crystal	symmetry	system	functional	result
hexagonal TiB2	-	Ga dopant on a Ti site, substitution level 1/8	MACE-MPA-0 (machine-learned potential)	energy of substitution 5.62 eV
TlFe2S2	I4/mmm	-	DFT (PBEsol)	near-Fermi-level density of states (DOS, window half-width ≈ 0.2 eV) 0.297 states/eV per atom